Computed values

| compound | case | functional | remark | nuclear quadrupole interaction constant C_Q(¹¹⁵In) [MHz] |
|---|---|---|---|---|
| InGaZnO4 (amorphous) | In atom (bonded to 5 O; 3.49 Å from the defect) at interstitial H (charge -1; as H on metal; nearest metals Zn at 1.7 Å, Zn at 1.7 Å, Ga at 2.8 Å, Zn at 3.4 Å and Ga at 3.5 Å) | LAK on r²SCAN geometries | such values missed their lab check, which had only other elements; a learned potential made the glass; usually not the lowest form at this charge; includes a lasting rearrangement of the glass | 266 |